Simulation summary

[rigid-ion Morse (force field)] Sr2CaO3 (P-3m1), +2.4% biaxial strain in the (0001) plane, other dimensions held: total energy per atom referenced to zero strain = 10.52 meV/atom, direction-averaged in-plane stress σip (positive for tension) = 4.200 GPa
[PBE+D3(BJ)] WMoTe4 (P21/m), +1.6% biaxial strain in the (001) plane: lattice parameter a = 6.394 Å, cell parameter along the b axis = 3.538 Å, unit-cell edge length c = 13.23 Å, mass density = 8.796 g cm⁻³, mean distance to the closest neighbouring atom = 2.743 Å, shortest Mo nearest-neighbour distance = 2.702 Å
[PBE+D3] N8Si6Sr (Imm2, #44), uniaxial strain ε = -4.5% along [001]: calculated Eg (direct) = 3.748 eV
[DFT (PBE)] As2BSc (Cm, #8): volume per atom = 18 Å3/atom
[WC] SSeTe4Zn6 (C222, #21): calculated Eg (direct) = 0.937 eV
[GLLB-SC] PBr3 (phosphorus(III) bromide) (P63, #173), (0001) biaxial strain, ε = +0.5%: calculated Eg (direct) = 4.939 eV
[DFT-LDA] CeZrNi4 (F-43m), +2% uniaxial strain along [111]: volume per atom = 14 Å3/atom
[DFT (PBE)] AlGaInN3 (P3m1, #156), pressurized to 1.5 GPa: volume per atom = 13 Å3/atom
[DFT (PBEsol)] Fe3O6Te (R-3, #148), lattice fixed to that of Mn3TeO6: calculated band-gap energy = 0.0 eV
[vdW-DF-cx] YHg (Pm-3m), -2% biaxial strain in the (001) plane: DOS within ~0.2 eV of EF = 1.151 states/eV per atom, mean Fermi velocity ⟨vF⟩ = 3.145 10⁵ m/s, total energy per atom referenced to zero strain = 4.143 meV/atom, direction-averaged in-plane stress σip (positive for tension) = -1.089 GPa
[PBE+D3(BJ)] K2Se3 (dipotassium triselenide) (Cmc21, #36): harmonic mean of the directional hole effective masses = 1.089 m0
[DFT (PBEsol)] Li3Ag5O4 (C2/m): harmonic mean of the directional hole effective masses = 0.835 m0, Hill shear modulus = 11.53 GPa, E_VRH = 32.28 GPa, νH = 0.400, vL (polycrystal) = 3.388 km s⁻¹
[SCAN] AsBaNbO6 (P312, #149): calculated band-gap energy = 2.5 eV
[DFT (PBEsol)] Cd2CuO4Zn (P3m1, #156): formation energy per atom = -0.9 eV per atom
[DFT (PBEsol)] MoCo8Ni (P3m1): volume per atom = 11 Å3/atom
[HSE06@PBE] Na2O4SnSr (P-6m2, #187), uniaxial strain ε = -0.8% along [0001]: calculated Eg (direct) = 2.419 eV